DFT results

PET-OMat-S (machine-learned potential) gives KYTe₄ [P4/nbm, no. 125] a formation energy of -0.95 eV per atom. PET-OMat-S (machine-learned potential) gives HfCo₄As₂ [P4₂/mnm, no. 136] a formation energy of -0.39 eV per atom. r2SCAN gives Ba₅SrLa₂In₈ [I4/mmm, no. 139] a formation energy of -0.56 eV per atom. HSE06 predicts that CsNa₂TaSeS₃ [Cm, no. 8] has a formation energy of -1.27 eV per atom. r2SCAN+D3(BJ)-ATM predicts that ScPdIn2 [Cmcm] (remark: doubtful: it includes the strain energy of another functional's geometry) has a formation energy of -0.65 eV per atom. SevenNet-l3i5 (machine-learned potential) predicts that Sc2ZrZn [P4/mmm] has a formation energy of -0.16 eV per atom. r2SCAN predicts that a nanosheet of CoTeMoO₆ [P2₁2₁2, no. 18] (1-layer slab) (remark: not the ground state; doubtful: it includes the strain energy of another functional's geometry) has a formation energy of -1.54 eV per atom. HSE06 gives Mg₂Hg₄Se₅S [P1, no. 1] a formation energy of -0.66 eV per atom.